DFT results

tetragonal TiCrIr6 in P4/mmm by PBEsol+DMFT => maximum PM-phase persistent d-shell moment 0.629 Bohr magnetons, largest instantaneous d-electron local moment 2.131 Bohr magnetons, quasiparticle mass renormalisation 1.244
hexagonal Nb6CuP2 in P-62m, on the lattice of Zr6CuP2 by PBEsol+DMFT => maximum PM-phase persistent d-shell moment 0.205 Bohr magnetons, largest instantaneous d-electron local moment 1.772 Bohr magnetons, quasiparticle mass renormalisation 1.150
tetragonal Ti2Co4InAl in P4/mmm by PBEsol+DMFT => maximum PM-phase persistent d-shell moment 0.319 Bohr magnetons, largest instantaneous d-electron local moment 1.613 Bohr magnetons, quasiparticle mass renormalisation 1.613
rhombohedral Ba2IrNiZn6 in R-3m, -2% uniaxial strain along [1-100] by PBEsol+DMFT => maximum PM-phase persistent d-shell moment 0.000 Bohr magnetons, largest instantaneous d-electron local moment 0.865 Bohr magnetons, quasiparticle mass renormalisation 1.026
CoSiPt4 in Cmmm by PBEsol+DMFT => maximum PM-phase persistent d-shell moment 1.047 Bohr magnetons, largest instantaneous d-electron local moment 1.626 Bohr magnetons, quasiparticle mass renormalisation 2.209
triclinic Cr3NiP4 in P-1 by PBEsol+DMFT (remark: not the ground state) => maximum PM-phase persistent d-shell moment 1.172 Bohr magnetons, largest instantaneous d-electron local moment 2.194 Bohr magnetons, quasiparticle mass renormalisation 1.946
Ag2Li2TiS4 in I-42m by PBEsol+DMFT => maximum PM-phase persistent d-shell moment 0.038 Bohr magnetons, largest instantaneous d-electron local moment 1.514 Bohr magnetons
tetragonal K2VI5Br in I4mm by PBEsol+DMFT => maximum PM-phase persistent d-shell moment 1.358 Bohr magnetons, largest instantaneous d-electron local moment 1.971 Bohr magnetons, quasiparticle mass renormalisation 2.906
TaV2Si6 in C222 by PBEsol+DMFT => maximum PM-phase persistent d-shell moment 0.213 Bohr magnetons, largest instantaneous d-electron local moment 1.840 Bohr magnetons, quasiparticle mass renormalisation 1.164
rhombohedral Rh4Pt in R-3m, on the lattice of Rh4Ni by PBEsol+DMFT => maximum PM-phase persistent d-shell moment 0.115 Bohr magnetons, largest instantaneous d-electron local moment 1.301 Bohr magnetons, quasiparticle mass renormalisation 1.164
tetragonal Sc5Co4Ga in P4/mmm, +1.6% uniaxial strain along [100] by PBEsol+DMFT => maximum PM-phase persistent d-shell moment 0.248 Bohr magnetons, largest instantaneous d-electron local moment 1.431 Bohr magnetons, quasiparticle mass renormalisation 1.444
hexagonal Zr3NiLiCuAl3 in P-62c, at 6 GPa by PBEsol+DMFT => maximum PM-phase persistent d-shell moment 0.000 Bohr magnetons, largest instantaneous d-electron local moment 0.995 Bohr magnetons, quasiparticle mass renormalisation 1.010
tetragonal Co2IrNi3Ga2 in P-4m2 by PBEsol+DMFT => maximum PM-phase persistent d-shell moment 1.005 Bohr magnetons, largest instantaneous d-electron local moment 1.649 Bohr magnetons, quasiparticle mass renormalisation 2.173
cubic CrRh3 in Pm-3m by PBEsol+DMFT => maximum PM-phase persistent d-shell moment 1.630 Bohr magnetons, largest instantaneous d-electron local moment 2.623 Bohr magnetons, quasiparticle mass renormalisation 2.418
LaNiCoSn2 in P4/nmm by PBEsol+DMFT => maximum PM-phase persistent d-shell moment 0.581 Bohr magnetons, largest instantaneous d-electron local moment 1.499 Bohr magnetons, quasiparticle mass renormalisation 1.738
WFeNi6 in P4/mmm by PBEsol+DMFT => maximum PM-phase persistent d-shell moment 2.650 Bohr magnetons, largest instantaneous d-electron local moment 2.805 Bohr magnetons
tetragonal La2VAlO6 in P4/mmm by PBEsol+DMFT => maximum PM-phase persistent d-shell moment 1.876 Bohr magnetons, largest instantaneous d-electron local moment 2.121 Bohr magnetons
TaCo6Ag5 in Cmmm by PBEsol+DMFT => maximum PM-phase persistent d-shell moment 1.172 Bohr magnetons, largest instantaneous d-electron local moment 1.706 Bohr magnetons, quasiparticle mass renormalisation 3.786
rhombohedral TaMo2C2 in R-3m by PBEsol+DMFT => maximum PM-phase persistent d-shell moment 0.103 Bohr magnetons, largest instantaneous d-electron local moment 1.759 Bohr magnetons, quasiparticle mass renormalisation 1.104
tetragonal Co4Rh5Zn in P4/mmm by PBEsol+DMFT => maximum PM-phase persistent d-shell moment 1.203 Bohr magnetons, largest instantaneous d-electron local moment 1.799 Bohr magnetons, quasiparticle mass renormalisation 2.558
tetragonal V8FeCoZn2 in I4/mmm by PBEsol+DMFT => maximum PM-phase persistent d-shell moment 0.457 Bohr magnetons, largest instantaneous d-electron local moment 2.001 Bohr magnetons, quasiparticle mass renormalisation 1.460
delta′-dititanium nitride, +2.4% uniaxial strain along [001] by PBEsol+DMFT => maximum PM-phase persistent d-shell moment 0.094 Bohr magnetons, largest instantaneous d-electron local moment 1.557 Bohr magnetons, quasiparticle mass renormalisation 1.203
monoclinic Fe2PdPtTe8 in C2/m, +1% biaxial strain in the (001) plane by PBEsol+DMFT => maximum PM-phase persistent d-shell moment 0.892 Bohr magnetons, largest instantaneous d-electron local moment 1.818 Bohr magnetons, quasiparticle mass renormalisation 1.705
orthorhombic FeCu4CoAl6 in Amm2 by PBEsol+DMFT => maximum PM-phase persistent d-shell moment 0.661 Bohr magnetons, largest instantaneous d-electron local moment 1.713 Bohr magnetons, quasiparticle mass renormalisation 1.561